DFT results

When an O atom (bonded to 1 In, 1 Ga and 1 Zn; 3.04 Å from the defect) at an O vacancy with one H 2.1 Å away (charge -1; as H on metal; the missing O was bonded to 2 In and 2 Zn; the metals nearest to the vacant site are In at 1.4 Å, Zn at 2.2 Å, Zn at 2.6 Å, Zn at 2.7 Å and In at 2.7 Å) in amorphous phase of In-Ga-Zn-O with 5:1:6 cation stoichiometry is calculated with r2SCAN (remark: such values missed their lab check; a learned potential made the glass; the structure isn't a minimum in HSE06; it may ionize in a larger cell; metals trap two of the electrons, and in HSE06 such forms are almost never as stable as charge +1), the NQCC C_Q for ¹⁷O is 4.93 MHz and the quadrupolar asymmetry parameter ηQ is 0.78. When interstitial Mg in Al4Sb3As [P-43m] (an ordered alloy) is calculated with r2SCAN+rVV10 with HSE06 band edges (remark: a further charge may be stable; a lower state may be missing; the guest may have taken a host atom's site), the minimum stable charge state is 0.00 e. We ran r2SCAN+rVV10 on the band of the O-H stretch of OH bonded to Hf (one mode per cell) at the reacting site before the step O-H* + AlMe3 → O-AlMe2* + CH4 on hydroxylated (-111) surface of monoclinic HfO2 with 2.3 terminal OH/nm² and 2.3 bridging OH/nm² (1.3 nm² cell) (remark: such values missed their lab check in r2SCAN+rVV10) and found that its harmonic wavenumber is 3809 cm-1, its anharmonicity-corrected wavenumber (Morse model) is 3623 cm-1 and its harmonic wavenumber with deuterium substituted for hydrogen is 2772 cm-1. When the etch step (*O)SiF2(CH3) + HF(g) + NH3(g) → *OH + NH3(g) + SiF3(CH3)(g) (HF breaking the last Si-O back bond, with NH3 as the proton's relay) on (101) surface of α-cristobalite SiO2 with a single-silanol density of 4.9 nm⁻² (1.63 nm² cell) is calculated with rev-vdW-DF2//r2SCAN+rVV10 (remark: not checked against measurements; a proton is already shared or passed in the adsorbed state), the energy change on co-adsorbing the two unreacted molecules (negative means bound) is -1.72 eV.